Computed values

Crystal, Space group, System, Method, Remark, Result
Sc₃CoAl₃Si₂, P6̄2m, -, DFT-r2SCAN, -, E_form -0.75 eV atom⁻¹
HfTiSn₂C₄, P3m1, -3% biaxial strain in the (11-20) plane, DFT-PBEsol, doubtful, mean clamped-ion dielectric constant 12.33; directionally averaged long-wavelength refractive index 3.511
LaInO3, P63/mmc, -, DFT-HSE06, -, E_form -2.59 eV atom⁻¹
GeSe₂, P3̄m1, -, MACE-MPA-0 (machine-learned potential), -, highest Γ-point phonon frequency of the simulation cell 219.4 cm⁻¹
LuGaF₆, R3̄, -, DFT-PBEsol, -, lowest ω_opt(Γ) (< 0 if imaginary) 53.30 cm⁻¹; mean clamped-ion dielectric constant 2.145; directionally averaged long-wavelength refractive index 1.464; refractive index difference n_e − n_o 0.003
Nb₆Cu₃Ag, Amm2, -, PET-OMat-S (machine-learned potential), -, E_form 0.08 eV atom⁻¹
Ge₄F₄I₃Br, Cm, -, r²SCAN+rVV10, without LO-TO splitting, highest Γ-point phonon frequency 503 cm⁻¹
LaNb2Ru3, P4/mmm, +1.6% biaxial strain in the (100) plane, SevenNet-0 (machine-learned potential), -, volume 18.2 Å3/atom
CaHOI, P6₃mc, at 1.5 GPa, DFT-r2SCAN, without LO-TO splitting, highest Γ-point phonon frequency 3698 cm⁻¹
TiRuRhGe, F4̄3m, -, DFT-HSE06, without LO-TO splitting, highest Γ-point phonon frequency 245 cm⁻¹
CaS₃, P4̄2₁m, -, DFT (LDA), -, volume 18.6 Å3/atom
ScIrSn, F4̄3m, -, DFT-PBEsol, -, volume 20.9 Å3/atom
AgBiW₂O₈, P1̄, -, DFT-HSE06, -, transverse elastic wave velocity in the polycrystal 2.252 km s⁻¹; θ_D^el 312.6 K
B₂PAs, I4̄2d, "-4.5% uniaxial strain along [110], other dimensions held", DFT-r2SCAN, -, "E_strained − E_unstrained 32.71 meV per atom; σ (uniaxial, tension positive) -19.31 GPa"
BaPtZnIn, R3m, +0.75% uniaxial strain along [0001], DFT-r2SCAN, -, average transverse strain -0.139 %
cubic TiAl₃, -, -, DFT-r2SCAN, -, average DOS within approximately ±0.2 eV of the Fermi level 0.558 states/eV per atom; average v_F 5.277 10⁵ m/s
NiAuPb2, P-3m1, -3.6% biaxial strain in the (10-10) plane, vdW-DF2, -, lowest ω_opt(Γ) (< 0 if imaginary) 44.24 cm⁻¹
TiW₂RuN₂, Imm2, -, DFT-r2SCAN, -, room-temperature resistivity 66.4 micro-ohm cm
Pd₂NiRu₅, I4/mmm, -, PET-OMat-S (machine-learned potential), -, bulk elastic modulus 243 GPa
NaLiMg2I6, Cm, -, r²SCAN0, -, calculated lowest direct bandgap 5.383 eV
NbSi₄GeC₄, Cm, -, PET-OMat-S (machine-learned potential), without LO-TO splitting, highest Γ-point phonon frequency 779 cm⁻¹
SrCaAuSb, F4̄3m, "+1.5% uniaxial strain along [100], other dimensions held", PET-OMAD-S (machine-learned potential), -, "E_strained − E_unstrained 1.398 meV per atom; σ (uniaxial, tension positive) 1.063 GPa"
KLaS2, R-3m, +3% uniaxial strain along [1-100], DFT-PBEsol, -, lowest ω_opt(Γ) (< 0 if imaginary) 90.71 cm⁻¹; mean clamped-ion dielectric constant 4.843; directionally averaged long-wavelength refractive index 2.201
BaCuSn, Imm2, on the lattice of BaAgSn, DFT-r2SCAN, -, mean nearest-neighbour distance 3.097 Å; mean distance d_avg of the 3 nearest atoms from the Cu site 2.949 Å
Y₃HfO, Pm3̄m, -, DFT-PBEsol, -, room-temperature resistivity 50.7 micro-ohm cm
GdSnAl₃, I4mm, on the lattice of GdGaAl3, HSE03, -, net spin moment 1.44 μ_B/atom
Ga₂InAsSb₂, Imm2, +4.5% uniaxial strain along [001], DFT-r2SCAN, -, "E_strained − E_unstrained 11.06 meV per atom; σ (uniaxial, tension positive) 2.853 GPa"
HfNb₂N, P4/nmm, +1% biaxial strain in the (001) plane, DFT-r2SCAN, -, volume 15.2 Å3/atom
In7NP6, I-4m2, -, DFT (LDA), doubtful: the gap is so narrow that the bands may be crossed or inverted, calculated bandgap 0.06 eV
Ge3Si5, R3m, -, DFT-HSE06, -, E_form 0.02 eV atom⁻¹
Ba₄P₂FBr, P2/m, -, DFT-PBEsol, -, Voigt–Reuss–Hill shear modulus 13.82 GPa; Hill Young's modulus E_H 35.81 GPa; Hill-averaged Poisson ratio 0.296; longitudinal wave speed c_L in a polycrystal 3.252 km s⁻¹; transverse elastic wave velocity in the polycrystal 1.751 km s⁻¹
InS, R3̄m, +1.5% shear strain between [11-20] and [0001], r²SCAN+D3(BJ), -, E_strained − E_unstrained 0.195 meV per atom; σ_shear 0.157 GPa